crystal & space group & system & method & remark & result & observed \\
\hline
α-tin & - & - & PW91 & - & density of states within about 0.2 eV of the Fermi level 0.077 states/eV per atom & - \\
RuFe & - & (110) film, about 8 Å thick, with Ni for the outermost Ru & PBE+rVV10L & - & calculated band gap 0.00 eV & - \\
anti-CdCl2-type caesium oxide & R$\bar{3}$m, no. 166 & (11$\bar{2}$0) slab, 6.2 Å thick film & SevenNet-0+D3(BJ) (machine-learned potential) & - & surface energy 0.33 J/m2 & - \\
C$_{2}$SiTa & R3m, no. 160 & (11$\bar{2}$0) slab, 6.4 Å thick film & DFT (PBE) & - & surface energy 1.79 J/m2 & - \\
ZrTaNb2N4 & P-6m2 & neutral H interstitial, 32-atom cell, from the pure elements & DFT (PBEsol) & - & formation energy 0.68 eV & - \\
C$_{6}$Ta$_{5}$Zr & P$\bar{3}$m1, no. 164 & substitutional N impurity at the C site (site 1 of 3), 1-in-24 replacement & DFT (PBEsol) & - & density of states within about 0.4 eV of the Fermi level 0.296 states/eV per atom & - \\
HgZnSe2 & R3m & (11-20) surface, 10.4 Å film & DFT (PBEsol) & - & surface energy 0.24 J/m2 & - \\
Al$_{2}$S$_{3}$ (aluminium sulfide) & R$\bar{3}$c, no. 167 & (10$\bar{1}$0) slab, 3.5 Å thick film & DFT-LDA & - & surface energy 0.51 J/m2 & - \\
Br$_{6}$Ge$_{2}$Mg & P$\bar{3}$m1, no. 164 & neutral missing Br atom (site 2 of 3), calculated in a cell of 36 atoms & DFT (PBE) & doubtful: the moment doesn't fit the electron count, so bands are partly filled on this k-mesh & calculated widest gap near the Fermi level 1.138 eV; calculated gap between filled and empty levels 0.022 eV & - \\
rhombohedral Sb & R-3m & (0001) surface, 14.7 Å film & PBE+SOC & doubtful & density of states within about 0.2 eV of the Fermi level 0.120 states/eV per atom & - \\
Na2Sb2TeSe3 & Pm & - & MACE-MPA-0+D3(BJ) (machine-learned potential) & - & shear modulus (Hill average) 19.93 GPa; Young's modulus (Hill average) 50.78 GPa; highest zone-centre vibration of the computed cell 196.7 cm⁻¹; energy of mixing from NaSbTe2 and NaSbSe2 in the R-3m structure 8.365 meV/atom; Poisson's ratio (Hill average) 0.274; longitudinal speed of sound in a polycrystal 3.528 km/s & - \\
rock-salt PbSe & Fm-3m & In substituting for Pb, 1 in 16 & DFT (PBEsol) & doubtful & substitution energy 0.50 eV & - \\
SbSI (antimony sulfide iodide) & Pnma, no. 62 & - & PBE+D3 & - & formation energy -0.59 eV/atom & SbSI (phase not stated): formation enthalpy -25.4 kcal/mol (vapour pressure measurement) \\
C$_{5}$Ta$_{2}$Ti$_{2}$V & R$\bar{3}$m, no. 166 & substitutional Pb impurity at the Ta site, 16.7% Pb doping & DFT (PBE) & - & density of states within about 0.4 eV of the Fermi level 0.343 states/eV per atom & - \\
CsCl & Cmmm & neutral Cs vacancy, under -3% of biaxial strain in the (110) plane, 32-atom cell & DFT-LDA & - & mean outward shift of the defect site's first shell of neighbours -0.027 Å; largest shift of a host atom 0.180 Å & - \\
Al$_{4}$CoCu & P4/mmm, no. 123 & - & DFT (PBE) & - & density of states within about 0.4 eV of the Fermi level 0.456 states/eV per atom & - \\
Al$_{2}$InN$_{6}$Sc$_{3}$ & P4mm, no. 99 & neutral interstitial N, calculated in a cell of 48 atoms & DFT-LDA & doubtful & net spin moment of the cell 0.004 μB; largest spin moment on one atom 0.000 μB & - \\
Al$_{2}$GaInS$_{6}$ & Pm, no. 6 & - & HSE06 hybrid DFT & - & calculated band gap 2.57 eV & - \\
Co$_{4}$Ge$_{2}$PtRu$_{2}$Si$_{2}$ & P3m1, no. 156 & - & MS2 & - & density of states within about 0.4 eV of the Fermi level 0.649 states/eV per atom; spin polarisation near the Fermi level -14.43 %; largest spin moment on one atom 1.803 μB & - \\
MoW$_{4}$ & C2/m, no. 12 & (1 1 0) slab, 8.5 Å thick film & r2SCAN meta-GGA & - & calculated band gap 0.00 eV & - \\
Mg$_{3}$Se$_{6}$Te$_{2}$Zn$_{5}$ & P1, no. 1 & - & DFT-LDA & - & mean distance from Mg to its 4 nearest neighbours 2.586 Å & - \\
CaF2 & Pnma & (010) surface, 3.6 Å film & DFT (PBEsol) & - & surface energy 0.32 J/m2 & CaF2 (Fm-3m): surface energy 0.45 J/m² (298 K) \\
Ba$_{2}$LaO$_{6}$Ta & R$\bar{3}$, no. 148 & neutral missing Ba atom, calculated in a cell of 40 atoms & DFT (PBE) & - & net spin moment of the cell 2.001 μB; largest spin moment on one atom 0.168 μB & - \\
Si$_{3}$Sn & R3m, no. 160 & (11$\bar{2}$0) slab, 6.1 Å thick hydrogen-passivated film & DFT-LDA & - & electron affinity 3.60 eV & - \\
As$_{2}$Li$_{2}$Mg$_{3}$Se & P4/mmm, no. 123 & - & DFT (PBEsol) & - & density of states within about 0.4 eV of the Fermi level 0.197 states/eV per atom & - \\
AsGaSc$_{2}$Ta$_{2}$ & F222, no. 22 & (1 1 0) slab, 4.5 Å thick film & r2SCAN meta-GGA & - & surface energy 1.69 J/m2 & - \\
MgPbSeTe & R3m, no. 160 & - & DFT (PBE) & - & elastic Debye temperature 207.1 K & - \\
AlAs$_{3}$GaIn & P6$_{3}$mc, no. 186 & (10$\bar{1}$0) slab, 3.5 Å thick film & r2SCAN meta-GGA & - & ionization energy 5.34 eV & - \\
L12 Fe$_{3}$Pt & - & substitutional Pb impurity at the Pt site, 1-in-8 replacement & DFT (PBEsol) & doubtful & spin polarisation near the Fermi level -40.75 % & - \\
L12 FeNi$_{3}$ & Pm$\bar{3}$m, no. 221 & (1 1 1) slab, 4.0 Å thick film & DFT (PBEsol) & - & density of states within about 0.2 eV of the Fermi level 1.126 states/eV per atom; largest spin moment on one atom 2.844 μB & - \\
C11b tungsten disilicide & - & neutral missing Si atom, biaxially strained by -0.5% in the (001) plane, supercell of 27 atoms, tungsten-rich & DFT (PBEsol) & - & formation energy 2.09 eV & - \\
CuPt-ordered AsGa$_{2}$Sb & - & - & AM05 & doubtful & density of states within about 0.2 eV of the Fermi level 0.030 states/eV per atom & - \\